Computed values

compound	case	theory	remark	initial-state contribution to the Zn 1s binding energy shift from the average over Zn atoms in the defect-free film [eV]	Zn 1s BE shift (initial state only, same atom, defective minus pristine) [eV]
a-InGaZnO4	Zn atom (bonded to 5 O; 3.02 Å from the defect) at an O vacancy holding one H (charge +1; as H on metal; the missing O was bonded to 3 In and 1 Zn; nearest metals Zn at 1.8 Å, In at 2.2 Å, In at 2.3 Å, In at 2.5 Å and Zn at 3.0 Å)	r²SCAN	not checked against measurements; a learned potential made the glass; without the cell's charged background, about 0.2 eV higher per unit of positive charge; with the core hole its sign may differ	0.13	0.11
amorphous In-Ga-Zn oxide (In:Ga:Zn = 1:3:6)	Zn atom (bonded to 4 O; 3.74 Å from the defect) at an O vacancy holding one H (charge +1; as H on metal; the missing O was bonded to 1 Ga and 2 Zn; nearest metals Ga at 1.8 Å, Zn at 1.9 Å, Zn at 2.3 Å, Zn at 2.6 Å and Ga at 3.3 Å)	r²SCAN	not checked against measurements; a learned potential made the glass; without the cell's charged background, about 0.2 eV higher per unit of positive charge; with the core hole its sign may differ	0.64	0.04
amorphous indium gallium zinc oxide with an atomic ratio of In:Ga:Zn = 1:1:4	Zn atom (bonded to 6 O; 3.35 Å from the defect) at an O vacancy holding one H (charge +1; as H on metal; the missing O was bonded to 1 In and 3 Zn; nearest metals Zn at 1.9 Å, Zn at 1.9 Å, Zn at 1.9 Å, In at 2.4 Å and Zn at 3.4 Å)	r²SCAN	not checked against measurements; a learned potential made the glass; without the cell's charged background, about 0.2 eV higher per unit of positive charge; with the core hole its sign may differ	0.00	0.01